Calculated properties

formula & symmetry & method & magnetic moment per atom [μB/atom] \\
\hline
Na2AlBO4 & I-4, #82 & r2SCAN & 0.0 \\
MgS2O7 & Imm2, #44 & HSE06 & 0.0 \\
Li2PtSb2 & I41/amd, #141 & r2SCAN+rVV10 & 0.0 \\
BaFeO4 & Pnma, #62 & r2SCAN+U & 0.0 \\